Compound; Case; Theory; Core-level-to-VBM binding energy difference [eV]; XPS binding energy shift [eV]; Core-level shift in the initial-state approximation [eV]; Relaxation contribution to the binding energy shift [eV]
beta-stannous sulfide; Sn 3d core-level photoemission, reference: white tin, in space group 141; r2SCAN; 485.81; 0.91; 0.11; 0.80